MVS run on HfV2PtS8 (No. 12), keeping the HfSn2PtS8 lattice finished: net magnetic moment μ = 0.2 μB per atom
PBEsol run on AgCa2Br5 (No. 15) finished: lowest zone-center optical phonon frequency (negative if imaginary) = 15.66 cm⁻¹, mean high-frequency relative permittivity = 4.384, directionally averaged long-wavelength refractive index = 2.094
PBEsol run on LaNiO3 (Imma) finished: density of states within about 0.4 eV of the Fermi energy = 0.406 states/eV per atom
LDA run on LiNbO2 (No. 194), (10-10) plane strained biaxially by +2% finished: computed minimum direct band gap = 1.475 eV